First-principles data

KNi3(PO4)(P2O7) [P2_1/c] / r2SCAN+U with the gap of HSE06, with independent particles / film's extinction coefficient k at 248 nm 0.00 / film's refractive index n at 248 nm 1.86
Ba3Ir2O9 [R-3m] / r2SCAN with the gap of HSE06, with independent particles / film's extinction coefficient k at 248 nm 0.48 / film's refractive index n at 248 nm 1.56
Pb2VO2(SeO3)2Cl [P2_1] / r2SCAN+rVV10 with the gap of HSE06, with independent particles / film's extinction coefficient k at 248 nm 0.46 / film's refractive index n at 248 nm 2.42
NiTeO3 [Pnma] / r2SCAN+U with the gap of HSE06, with independent particles / film's extinction coefficient k at 248 nm 0.35 / film's refractive index n at 248 nm 2.94
Gd2ZrO5 [Pnma] / r2SCAN with the gap of HSE06, with independent particles / film's extinction coefficient k at 248 nm 0.00 / film's refractive index n at 248 nm 2.27
trirutile-type NiSb2O6 / r2SCAN with the gap of HSE06, with independent particles / film's extinction coefficient k at 248 nm 0.35 / film's refractive index n at 248 nm 2.38
gamma-Ti3O5 [C2/c] / r2SCAN, with independent particles / film's extinction coefficient k at 248 nm 0.90 / film's refractive index n at 248 nm 2.79
Bi4Te2S [R-3m] / r2SCAN+D4, with independent particles / film's extinction coefficient k at 248 nm 2.36 / film's refractive index n at 248 nm 0.80
Hf2ZrC2 [C2/m] / r2SCAN, with independent particles / film's extinction coefficient k at 248 nm 1.64 / film's refractive index n at 248 nm 2.31
perovskite BaSnO3 / r2SCAN with the gap of HSE06, with independent particles / film's extinction coefficient k at 248 nm 0.18 / film's refractive index n at 248 nm 2.14
HfZnAl2 [Cmcm] / r2SCAN, with independent particles / film's extinction coefficient k at 248 nm 3.13 / film's refractive index n at 248 nm 1.69
Fe4CoGa [P4/mmm] / r2SCAN, with independent particles / film's extinction coefficient k at 248 nm 1.96 / film's refractive index n at 248 nm 1.41
ilmenite-type MgSnO3 [R-3] / r2SCAN with the gap of HSE06, with independent particles / film's extinction coefficient k at 248 nm 0.12 / film's refractive index n at 248 nm 2.15
LiRuO2 [C2/m] / r2SCAN with the gap of HSE06, with independent particles / film's extinction coefficient k at 248 nm 0.34 / film's refractive index n at 248 nm 2.13
Ti3PO2 [P-3m1] / r2SCAN, with independent particles / film's extinction coefficient k at 248 nm 1.25 / film's refractive index n at 248 nm 1.95
δ-AuSn [P63/mmc] / r2SCAN, with independent particles / film's extinction coefficient k at 248 nm 1.85 / film's refractive index n at 248 nm 0.98